Computed values

crystal, space group, theory, result
AsCl3, P212121, r2SCAN+rVV10, volume 27.4 Å³ per atom
orthorhombic LuAcS₃, #62, GGA-PBEsol, ΔHf -2.17 eV/atom
monoclinic Li₆B₃Sb, #12, "a learned potential, harmonic, on a structure that the potential relaxed and DFT didn't", "wavenumber of the lowest-lying q = 0 optical phonon computed with an ML potential (negative for an unstable mode) 25 1/cm; maximum phonon frequency at Γ from a machine-learned interatomic potential (no NAC) 1411 1/cm; lowest phonon frequency at cell-doubling wavevectors from a machine-learning potential (negative if imaginary) 21 1/cm; most negative phonon frequency (MLIP, 0 if no imaginary modes) 0 1/cm; phonon ω_max (MLIP) 1500 1/cm; mean phonon frequency ⟨ω⟩ (MLIP) 363 1/cm"
cubic Mg₂PtCu, #225, isotropic Eliashberg theory in r2SCAN, isotropic Eliashberg Tc (r2SCAN) 0.0 K
tetragonal NaPb₂LaSe₄, #139, r2SCAN meta-GGA, me* 0.19 m_0
YCo2SnC, Cmcm, r2SCAN meta-GGA, magnetization M 0.00 μ_B/atom
Na3InP2, P21/c, r2SCAN meta-GGA, ΔHf -0.54 eV/atom
rhombohedral NiMnF₆, #148, r2SCAN+U, crystal density 4.12 g/cm^3; energy above the convex hull of competing phases -75 meV/atom